Computed values

compound & system & functional & remark & result \\
\hline
amorphous Si3N4 surface with 4.3 NH2 nm⁻² and 4.3 NH nm⁻² & reaction N-H* + Hf(MeCp)2Me(OMe) → N-Hf(MeCp)2Me* + MeOH (Hf(MeCp)2Me(OMe) = methoxo(methyl)bis(methylcyclopentadienyl)hafnium) at a full inhibitor layer of acetylacetone (enol) (bound by Hacac + NH2* → C5H7O2* + NH3; 3.4 per nm²), less one molecule per cell,, surface cell area 1.16 nm² & r2SCAN+rVV10 & a spectator ligand has slipped on or left its metal; one patch of a glass that a learned potential made; the slab has a lower form & Bader charge of the reacting N atom at the transition state -1.74 e; Bader charge of the reacting H atom at the transition state 0.61 e; Bader charge of the reacting Hf atom at the transition state 2.31 e; Bader charge of the reacting O atom at the transition state -1.20 e \\
bare Ru(0001) & reaction Ru(EtCp)(NC4H4) → Ru(EtCp)* + NC4H4* (Ru(EtCp)(NC4H4) = (ethylcyclopentadienyl)(pyrrolyl)ruthenium) at a full inhibitor layer of butanethiol (bound by BuSH → C4H9S* + ½ H2; 5.7 per nm²), less one molecule per cell,, 1.57 nm² cell & r2SCAN+rVV10 & an unconfirmed saddle; the inhibitors move aside, over an unknown barrier & Bader charge of the reacting N atom at the transition state -1.22 e \\
otherwise hydrogen-covered GaN(0001) surface & reaction SiH2(g) + NH2* → NH(SiH3)* (insertion in a surface bond) at a surface Ga atom, H on 3 of every 4 surface atoms, including a neighbouring Ga, 1.05 nm² slab cell & r2SCAN+rVV10 & the surface rearranged as it relaxed & Bader charge of the reacting N atom at the transition state -1.54 e; Bader charge of the reacting H atom at the transition state -0.06 e; Bader charge of the reacting Si atom at the transition state 2.04 e \\
a-Al2O3 (7.2 OH/nm²) & reaction [C6H5N]H* + AlMe2(OiPr) → [C6H5N]AlMe(OiPr)* + CH4 (AlMe2(OiPr) = isopropoxodimethylaluminium) at a full inhibitor layer of aniline (bound by aniline + OH* → C6H6N* + H2O; 4.5 per nm²), less one molecule per cell,, surface cell area 1.11 nm² & r2SCAN+rVV10 & one patch of a glass that a learned potential made; the slab has a lower form & Bader charge of the reacting N atom at the transition state -1.75 e; Bader charge of the reacting H atom at the transition state 0.34 e; Bader charge of the reacting Al atom at the transition state 2.48 e; Bader charge of the reacting C atom at the transition state -0.61 e \\